Simulation summary

At the DFT (r2SCAN) level, orthorhombic MnFe₆Co₅ (Cmmm, orthorhombic) shows a volume scaling exponent of the magnetic moment of 0.51 and a bulk modulus (K) of 182 GPa.